Computed values

Within r2SCAN, triclinic BaAg2SnSe2STe (No. 1) (remark: doubtful: it includes the strain energy of another functional's geometry) is found to have an E_mix (ref. BaAg2SnSe3Te and BaAg2SnS3Te, both P1) of 3.145 meV/atom.